Simulation summary

formula & symmetry & functional & result \\
\hline
Hg3Na4CsF12 & Im-3, no. 204 & r2SCAN & asymmetry parameter η of the F EFG tensor 0.01 \\
Cs3Rb5H8 & R-3m & r2SCAN+rVV10 & effective mass of electrons 0.51 m_0 \\